Simulation summary

GaAl3P2Sb2 (space group R3m)
functional: PET-MAD-S 1.6 (machine-learned potential)
volume: 25 Å³ per atom

SrZnCuGe2 (space group No. 119)
functional: PET-OMAD-S (machine-learned potential)
volume: 19 Å³ per atom

ordered ZnSe0.5S0.5 (space group No. 115), m/n superlattice, m = 1, n = 1
functional: vdW-DF-C09
volume: 21 Å³ per atom

MgGe2 (space group R-3m)
functional: DFT-PBEsol
volume: 21 Å³ per atom

TiGeO4 (space group No. 65), at 15 GPa
functional: PET-OMat-S (machine-learned potential)
volume: 10 Å³ per atom

Pb7Se5Te2 (space group R-3m)
functional: DFT-PBEsol
volume: 30 Å³ per atom

AlIn3P3Sb (space group No. 6), uniaxial strain ε = +2.4% along [100]
functional: DFT (LDA)
volume: 26 Å³ per atom

Sr3Ti2SnO9 (space group No. 164), uniaxial strain ε = -3.6% along [11-20]
functional: r2SCAN+rVV10
volume: 12 Å³ per atom